Task: estimate the PBE0-D3(BJ)//ωB97X-D3(BJ) result for the gas-phase ion-pair formation e⁻ + Fe(CO)4(CNMe) → Fe(CO)4⁺ + CNMe⁻ (as loosely held pieces) + e⁻ (CNMe: methyl isocyanide) (remark: not checked against measurements; the double hybrid and the other functionals disagree; a ground state's spin is unsure).
Answer: 0 K thermochemical limit for the reaction 9.41 eV